ZnAuPdNb in P4mm | r2SCAN | ε′(633 nm) -9.6 | imaginary part of the dielectric function at 633 nm 17
SnCoMg4 in Immm | r2SCAN | EFG Vzz (Co) 2.96 ×10²¹ V/m² | η of the EFG at Co 0.71 | magnitude of the Co quadrupole coupling constant 30.0 MHz | highest Co NQR frequency 6.09 MHz | EFG Vzz (Sn) -5.66 ×10²¹ V/m² | η of the EFG at Sn 0.17
Ca4PI5 in C2/m | r²SCAN+rVV10 shifted to the HSE06 gap | long-wavelength limit of the optical refractive index n∞ 2.10 | optical dielectric constant 4.41 | refractive index at a wavelength of 589 nm 2.21 | Δn(λ → ∞) 0.012 | birefringence Δn at 589 nm 0.025 | Abbe value 13
BaSrGe4 in Immm | r2SCAN | imaginary part of the interband dielectric function at 0.5 eV 43 | imaginary part of the interband dielectric function at 0.75 eV 42 | imaginary part of the interband dielectric function at 1 eV 18 | imaginary part of the interband dielectric function at 1.25 eV 10 | imaginary part of the interband dielectric function at 1.5 eV 8.7 | imaginary part of the interband dielectric function at 2 eV 7.8
RuRbBrCl6 in P1 | r²SCAN+rVV10 | magnetic moment 0.0 μ_B/atom
ScMgNiIr in F-43m | r2SCAN | imaginary part of the interband dielectric function at 0.5 eV 170 | imaginary part of the interband dielectric function at 0.75 eV 65 | imaginary part of the interband dielectric function at 1 eV 45 | imaginary part of the interband dielectric function at 1.25 eV 30 | imaginary part of the interband dielectric function at 1.5 eV 18 | imaginary part of the interband dielectric function at 2 eV 10
CuPdSb4 in P21/c | r2SCAN | bare conduction-electron plasma energy Ep 4.30 eV | smallest eigenvalue of the unscreened plasma frequency tensor 4.15 eV | lowest plasmon frequency 15.83 eV | plasmonic figure of merit −ε′/ε″ at 633 nm 0.23 | total solar absorptance of an opaque surface 33 % | visible transmittance T_vis at a film thickness of 10 nm 13 %
Ta3Mo in P4/nmm | r2SCAN | Ta 5d orbital occupancy per atom 4.0 | mean energy of the filled tantalum 5d states measured from the Fermi level -1.83 eV | Mo 4d orbital occupancy per atom 5.4 | mean energy of the filled molybdenum 4d states measured from the Fermi level -1.93 eV
GaAg3Y2 in Pmm2 | r2SCAN | CIELAB lightness 81 | color coordinate a* -1 | colour coordinate b* 14 | C*ab 14
RhV2Nb in P42/mmc | r2SCAN | CIELAB lightness 86 | color coordinate a* -1 | colour coordinate b* 5 | C*ab 5
Au5Eu in P6/mmm | r2SCAN | imaginary part of the interband dielectric function at 3 eV 7.4 | imaginary part of the interband dielectric function at 5 eV 5.2
CsHg5Cl11 in C2/m | r²SCAN+rVV10 | stiffness matrix element C11 26.0 GPa | stiffness matrix element C12 11.7 GPa | stiffness matrix element C13 12.3 GPa | stiffness matrix element C22 26.5 GPa | stiffness matrix element C23 6.3 GPa | stiffness matrix element C33 30.6 GPa
dicesium telluride in Pnma | r2SCAN | r²SCAN energy gap without spin-orbit interaction 2.43 eV [experiment: band gap = 3.3 eV]
InPd3Mg2La3 in Amm2 | r2SCAN | C_abs/V of a small sphere in water (400–700 nm) 23 μm²/μm³ | C_abs/V of a small sphere in water (700–1350 nm) 6.0 μm²/μm³
CuCaBaGeSi2 in Fmmm | r2SCAN | imaginary part of the interband dielectric function at 3 eV 13 | imaginary part of the interband dielectric function at 5 eV 6.7
Ga2CuKCl8 in P-3 | r²SCAN+SOC | hole-band spin splitting 0.00 meV | VB spin-splitting coefficient α 0.00 eV Å | conduction band spin-splitting energy 0.00 meV | coefficient α of the linear-in-k spin splitting in the conduction band 0.00 eV Å
MgBiCsSe3 in P21/m | r²SCAN+rVV10 | Cs 5p orbital occupancy per atom 6.0 | centre of gravity of the occupied Cs 5p states with respect to the top of the valence band -7.93 eV | Bi 6s orbital occupancy per atom 2.0 | centre of gravity of the occupied Bi 6s states with respect to the top of the valence band -9.76 eV | Bi 6p orbital occupancy per atom 2.3 | Se 4p orbital occupancy per atom 5.0
Pt2Sc2La in I4/mmm | r2SCAN | cell volume per atom 23 Å3/atom
Fe7Ti4Ge6 in Im-3m | r2SCAN | formation energy -0.3 eV/atom
Ni14CuIn in Amm2 | r2SCAN | mean Bader atomic volume of nickel 11.0 Å^3 | mean Bader atomic volume of copper 10.9 Å^3 | mean Bader atomic volume of indium 13.3 Å^3
La5S7 in C2/m | r²SCAN+rVV10 | unscreened plasma frequency 1.85 eV | Fermi velocity vF (rms) 4.87 ×10⁵ m/s | ρλ 71.3 ×10⁻¹⁶ Ω m² | lowest Drude plasma frequency 0.88 eV | plasma frequency along the direction where it is highest 2.76 eV | resistivity × MFP along the best axis 33.6 ×10⁻¹⁶ Ω m²
AgLaPoS in R-3m | r²SCAN+rVV10 | distance to the convex hull 56 meV/atom | cohesive energy per atom 4.58 eV/atom | density ρ 6.99 g cm⁻³ | formation energy per atom including spin-orbit coupling -1.303 eV/atom
Ba2Pd2In3 in C2/m | r2SCAN | cell volume per atom 28 Å3/atom
scheelite-type W2ErNaO8 in I-4 | r2SCAN | formation energy -2.8 eV/atom
Ir2SrGeAs in I4mm | r2SCAN | CIELAB lightness 72 | color coordinate a* 3 | colour coordinate b* 5 | C*ab 6
Au4CuSi in P-1 | r2SCAN | mean Bader atomic volume of copper 11.5 Å^3 | mean Bader atomic volume of gold 19.4 Å^3 | mean Bader atomic volume of silicon 11.4 Å^3
C10H12INO6S in P1 | r²SCAN+rVV10 shifted to the HSE06 gap | long-wavelength limit of the optical refractive index n∞ 1.78 | optical dielectric constant 3.18 | refractive index at a wavelength of 589 nm 1.82 | Δn(λ → ∞) 0.144 | birefringence Δn at 589 nm 0.156 | Abbe value 28
LaCoN3 in P-1 | r²SCAN shifted to the HSE06 gap | long-wavelength limit of the optical refractive index n∞ 2.99 | optical dielectric constant 8.93 | refractive index at a wavelength of 589 nm 3.71 | Δn(λ → ∞) 1.389 | birefringence Δn at 589 nm 1.971 | direct absorption onset at α = 1 μm⁻¹ 1.89 eV
Y2AgIn3 in P3m1 | r2SCAN | imaginary part of the interband dielectric function at 3 eV 16 | imaginary part of the interband dielectric function at 5 eV 7.1
IrNp3Rb2O12 in P1, Mössbauer hyperfine parameters of 237Np | r2SCAN | mean isomer shift δ with respect to NpAl2 -57 mm/s
Sn7Zr10 in P-31m | r2SCAN | D(EF) 0.55 per eV per atom
AlY2LaO in P4/mmm | r2SCAN | EFG Vzz (La) -4.76 ×10²¹ V/m² | η of the EFG at La 0.00 | magnitude of the La quadrupole coupling constant 23.7 MHz | highest La NQR frequency 5.08 MHz | EFG Vzz (Y) -6.31 ×10²¹ V/m² | η of the EFG at Y 0.12